Simulation summary

a-SiO2 (4.1 OH/nm²), reaction O-H* + TiI4 → O-TiI3* + HI, 1.45 nm² periodic slab, gas held at 10 Pa / transition-state theory on optB88-vdW//r2SCAN+rVV10 (remark: r2SCAN+rVV10 missed its lab check on sticking probabilities; a lower path may exist; one patch of a glass that a learned potential made; the slab has a lower form) / lg(r_net / s⁻¹) per site, competing pathways excluded, T = 150 °C: 3.8 / lg(r_net / s⁻¹) per site, competing pathways excluded, T = 250 °C: 2.9 / lg(r_net / s⁻¹) per site, competing pathways excluded, T = 350 °C: 2.1 / lg(r_net / s⁻¹) per site, competing pathways excluded, T = 450 °C: 1.6
Ru (0001), bare, reaction RuCpEt(CO)2 → Ru(C5H5)Et(CO)* + CO* (RuCpEt(CO)2 = dicarbonyl(cyclopentadienyl)(ethyl)ruthenium) at a full inhibitor layer of acetylacetone (enol) (bound by Hacac → C5H7O2* + ½ H2; 2.5 per nm²), 1.57 nm² periodic slab, gas held at 10 Pa / transition-state theory on optB88-vdW//r2SCAN+rVV10 (remark: not checked against measurements; from a constrained structure, not a true saddle; the inhibitors move aside, over an unknown barrier; the product can fall back, so it assumes a further step that takes 1 s; with estimated vibrations) / lg(r_net / s⁻¹) per site, competing pathways excluded, T = 150 °C: -11.2 / lg(r_net / s⁻¹) per site, competing pathways excluded, T = 250 °C: -11.9 / lg(r_net / s⁻¹) per site, competing pathways excluded, T = 350 °C: -12.3
bare W(110), reaction Mo(CO)6 → Mo(CO)5* + CO* at a full inhibitor layer of benzotriazole (bound by benzotriazole → C6H5N3*; 2.0 per nm²), less one molecule per cell,, 1.48 nm² cell, gas at 10 Pa / transition-state theory on optB88-vdW//r2SCAN+rVV10 (remark: not checked against measurements; an upper limit; other bonds change too; with estimated vibrations) / lg(r_net / s⁻¹) per site, competing pathways excluded, T = 150 °C: 4.2 / lg(r_net / s⁻¹) per site, competing pathways excluded, T = 250 °C: 4.2 / lg(r_net / s⁻¹) per site, competing pathways excluded, T = 350 °C: 4.1
amorphous Si3N4 surface with 4.3 NH2 nm⁻² and 4.3 NH nm⁻², reaction N-H* + MoO2Cl2 → N-MoO2Cl* + HCl at a full inhibitor layer of butylamine (bound by BuNH2 → C4H11N*; 1.7 per nm²), less one molecule per cell,, 1.16 nm² periodic slab, gas held at 10 Pa / transition-state theory on optB88-vdW//r2SCAN+rVV10 (remark: not checked against measurements; from a constrained structure, not a true saddle; its edge-sharing tetrahedra may be unusually reactive; one patch of a glass that a learned potential made; the products lie above the transition state; the slab has a lower form; with estimated vibrations) / lg(r_net / s⁻¹) per site, competing pathways excluded, T = 250 °C: 4.2 / lg(r_net / s⁻¹) per site, competing pathways excluded, T = 400 °C: 4.2 / lg(r_net / s⁻¹) per site, competing pathways excluded, T = 550 °C: 4.1
a-HfO2 (6.7 OH/nm²), reaction [C4H9S]* + Hf(OtBu)4 → OtBu* + [C4H9S]Hf(OtBu)3 (Hf(OtBu)4 = tetrakis(tert-butoxo)hafnium) at a full inhibitor layer of butanethiol (bound by BuSH + OH* → C4H9S* + H2O; 3.3 per nm²), less one molecule per cell,, 1.19 nm² periodic slab, gas held at 10 Pa / transition-state theory on optB88-vdW//r2SCAN+rVV10 (remark: not checked against measurements; crowded by its periodic images; in the adsorbed product the ligand only bridges to the surface; no saddle was found; one patch of a glass that a learned potential made; the products lie above the transition state; with estimated vibrations) / lg(r_net / s⁻¹) per site, competing pathways excluded, T = 150 °C: -12.3 / lg(r_net / s⁻¹) per site, competing pathways excluded, T = 250 °C: -9.6 / lg(r_net / s⁻¹) per site, competing pathways excluded, T = 350 °C: -7.8